First-principles data

When a Mg atom (bonded to 10 C, and to O of the surface) of intact adsorbed MgCp2 on β-Si3N4(0001) with 6.0 OH and 6.0 NH per nm² (coverage 0.67 per nm²) is calculated with r²SCAN ΔSCF on r²SCAN+rVV10 geometries (remark: its lab check passed, but had no case like this; the surface is metastable, as it has a lower form; its calibration, in a metal, may not carry over), the EB(Mg 2p3/2) (adsorbate-free surface E_vac = 0, calibrated to one experimental line) is 56.41 eV.